First-principles data

Si3Ge (P-4m2) doped with 1.9×10²⁰ cm⁻³ phosphorus (1.56% of the Ge sites) (ordered alloy, periodic array of neutral dopants, at the undoped r2SCAN lattice) was studied in r2SCAN (remark: not checked against measurements), where its change from spin-orbit coupling in the Fermi level's depth in the band (undoped host with as many electrons in rigid bands) equals 0.000 eV.
Within CCSD(T)//ωB97X-D3(BJ), the gas-phase dissociative electron attachment e⁻ + SiMe3(OH) → SiMe3⁻ + OH (remark: not checked against measurements) is found to have a thermochemical threshold energy at 0 K of 4.71 eV.
Within B3LYP-D4/C-PCM with no outer waters, Ru(C10H8N2)(H2O)4³⁺ (aq) (octahedral, doublet, ligand bound by 2 ring N; ligand, in any protonation state: 2,2′-bipyridine) is found to have a O-H bond length of the most positive H of 0.974 Å, a zero-point energy of 699.6 kJ/mol and a coordination number of Ru of 6.
Within optB88-vdW//rev-vdW-DF2, AlF3 adsorbed on the Mo(321) surface (remark: the same calculation in rev-vdW-DF2 missed its lab check) is found to have an adsorption energy (negative if bound) of -2.66 eV and a formation energy (against Al(s), HF(g) and H2(g)) of -6.72 eV.